Computed values

compound & symmetry & system & theory & remark & result \\
\hline
PtSrZn2 & R-3m & - & DFT-PBEsol & - & formation energy -0.51 eV/atom \\
GaIn3Sc4Sr4 & I4mm & -2% uniaxial strain along [110] & DFT-r2SCAN & - & frequency of the lowest Γ-point optical mode (negative values denote imaginary frequencies) 62.88 cm-1 \\
CdPdAu6 & I4/mmm & at 2 GPa & DFT-HSE06 & - & frequency of the lowest Γ-point optical mode (negative values denote imaginary frequencies) 58.50 cm-1 \\
LaNi2ScSn2 & P-3m1 & at 3 GPa & DFT-PBEsol & - & V/N 19.7 A^3/atom \\
Al4W3 & I4/mmm & - & DFT-PBEsol & without LO-TO splitting & maximum zone-center phonon frequency (no LO-TO splitting) 349 cm-1 \\
Ca2Cl3N3Sr3Zn & Cm & - & PET-MAD-S 1.6+D3(BJ) (machine-learned potential) & - & S-wave velocity of the polycrystalline material 3.097 km s⁻¹; Debye characteristic temperature from elastic data 376.8 K \\
Ba2CuSi & R3m & - & DFT-HSE06 & - & V/N 38.3 A^3/atom \\
BaGaZn & P6_3/mmc & on the lattice of SrZnGa & HSEsol & doubtful: it relaxed to a cell whose proportions differ from the given one's by over 8% & frequency of the lowest Γ-point optical mode (negative values denote imaginary frequencies) 65.10 cm-1 \\
CdSe3TeZn3 & P3m1 & -0.75% uniaxial strain along [11-20] & Stillinger-Weber (force field) & - & frequency of the lowest Γ-point optical mode (negative values denote imaginary frequencies) 44.54 cm-1 \\
CsFeGeKTe4 & I222 & - & r2SCAN+rVV10 & - & V/N 34.4 A^3/atom \\
Ba2FeO6Ta & Fm-3m & - & DFT-HSE06 & not the ground state & calculated Eg 2.89 eV \\
GaPtZr4 & I422 & - & DFT (LDA) & - & calculated Eg 0.00 eV \\